Task: estimate the HSE result for AuAlSnSe4 [I-4].
Answer: calculated band gap 1.63 eV

Q: What does HISS give for C10H6B2F4N4 [C2/m] (under 2 GPa)?
A: The calculated band gap is 5.18 eV.

Q: What does HSE give for CaZrN2 [R-3m] (keeping the SrZrN2 lattice)?
A: The calculated band gap is 1.46 eV.

Q: What does HSE12 give for MnAg5Al [P4/mmm]?
A: The calculated band gap is 0.00 eV.

Task: estimate the r²SCAN result for Co5Al [P-62m] (+2% isotropic strain within the (0001) plane).
Answer: calculated band gap 0.00 eV

Q: What does LAK give for CS2 [Pa-3]?
A: The calculated band gap is 0.00 eV.

Q: What does TPSS give for SrMnSb2 [P4/nmm] (+0.75% isotropic strain within the (001) plane)?
A: The calculated band gap is 0.00 eV.

Q: What does r2SCAN+SOC give for Ti3Zr3VBi2 [P-62m] (keeping the Hf3Zr3VBi2 lattice)?
A: The calculated band gap is 0.00 eV.

Q: What does DD-r2SCANH give for CSe2 [P42/mnm]?
A: The calculated band gap is 4.61 eV.

Q: What does HSE12 give for ordered Al0.75Ga0.25O [C2] (+1% isotropic strain within the (001) plane)?
A: The calculated band gap is 3.60 eV.

Q: What does OFR2 give for GaAl3N2P2 [P3m1] (-0.75% biaxial strain in the (11-20) plane)?
A: The calculated band gap is 0.00 eV.

Q: What does r²SCAN give for Y8ON [C2] ((010)-plane biaxial strain: +3%, cell clamped out of plane)?
A: The calculated band gap is 0.00 eV.

Task: estimate the HSE result for AgCuAlInSe4 [I-4].
Answer: calculated band gap 1.13 eV

Task: estimate the PBEsol+D3 result for C6F8O4 [P-1] (at 6 GPa).
Answer: calculated band gap 2.74 eV

Q: What does GW (G₀W₀@HSE06) give for Bi2Si3O9 [P63/m] (at 8 GPa)?
A: The calculated band gap is 5.95 eV.

Q: What does HSE06@PBE give for Cs2Te3 [Cmc21] (-2% uniaxial strain along [100])?
A: The calculated band gap is 1.10 eV.